Simulation summary

r²SCAN predicts that the Mg3MoO6(0001) surface in #146 has a surface energy of 1.0 J/m2.
r²SCAN predicts that the U3Ni3Sn4(211) surface in #220 has a surface energy of 1.3 J/m2.
r²SCAN gives the SrTa2Ir2(001) surface in #139 a surface energy of 1.3 J/m2.
r²SCAN gives the Nb2Co(103) surface in #140 (non-spin-polarized) a surface energy of 2.9 J/m2.